DFT results

When Zn3AuPt4 in Fmmm is calculated with OFR2, the electronic density of states near the Fermi level (within about 0.4 eV) is 0.325 states/eV per atom.
When the Vac_O^{×} defect (site 3 of 8) in Ti3NbO8 in Cm (supercell of 36 atoms) is calculated with r²SCAN+D3(BJ)-ATM, the electronic density of states near the Fermi level (within about 0.4 eV) is 0.464 states/eV per atom.
We ran DFT (PBEsol) on As substituting for O (site 5 of 5) in BaIrO3 in C2/c (1 in 18) and found that its electronic density of states near the Fermi level (within about 0.4 eV) is 0.586 states/eV per atom.
We ran BEEF-vdW on the N_i^{×} defect in Ti4MgN5 in Immm (supercell of 50 atoms) and found that its electronic density of states near the Fermi level (within about 0.4 eV) is 0.310 states/eV per atom.
When the Vac_As^{×} defect (7-fold site) in Sc3As2 in Pnma (supercell of 40 atoms) is calculated with SG4, the electronic density of states near the Fermi level (within about 0.4 eV) is 0.875 states/eV per atom.
When the Pb_Ir defect in Ir3Nb in Pm-3m (site fraction 1/24) is calculated with DFT (PBEsol), the electronic density of states near the Fermi level (within about 0.4 eV) is 0.428 states/eV per atom.
When the Bi_Sn defect (site 1 of 5) in ordered Sn0.3125Ge0.6875 in Cm (site fraction 1/15) is calculated with DFT (PBEsol) (remark: doubtful), the electronic density of states near the Fermi level (within about 0.4 eV) is 0.178 states/eV per atom.
When In substituting for Sc in BaScO3 in Pm-3m (1 in 8) is calculated with DFT (r2SCAN), the electronic density of states near the Fermi level (within about 0.4 eV) is 0.948 states/eV per atom.
When the Va_Cr^{×} defect (14-fold site) in Cr3V2 in I4/mmm (supercell of 25 atoms) is calculated with AM05, the electronic density of states near the Fermi level (within about 0.4 eV) is 0.952 states/eV per atom.
We ran r²SCAN+rVV10 on the Vac_Ta^{×} defect (6-fold site) in InTa3B2 in P63/mmc (supercell of 36 atoms) and found that its electronic density of states near the Fermi level (within about 0.4 eV) is 0.352 states/eV per atom.
When the Ag_Au defect in Ga2Au2Ba in I4/mmm (site fraction 1/10) is calculated with DFT (PBEsol), the electronic density of states near the Fermi level (within about 0.4 eV) is 0.533 states/eV per atom.
When Ge substituting for Ti in B11 TiAu in P4/nmm (1 in 16) is calculated with hybrid DFT (HSE06), the electronic density of states near the Fermi level (within about 0.4 eV) is 0.381 states/eV per atom.